Computed values

LDA predicts that a bilayer of WSiGeN4 (N-Ge-N-W-N-Si-N from the bottom) on WSiGeN4 (N-Si-N-W-N-Ge-N from the bottom) sliding from AbBcBbA BcCaCcB to AbBcBbA CaAbAaC stacking (sites lettered from the bottom, anions in capitals) (remark: not checked against measurements) has an in-plane lattice parameter a constrained to the monolayer value of 2.932 Å, a shift in the vacuum electrostatic potential step, Δ(V_above − V_below) of -185.1 mV, a 2D ferroelectric polarization (half the magnitude of the out-of-plane dipole change per area on switching) of 0.820 pC/m, an energy barrier for interlayer sliding of 11.82 meV per unit cell, an area-normalised energy barrier to interlayer sliding of 1.587 meV Å⁻² and a peak interlayer shear stress τ_max of 476 MPa.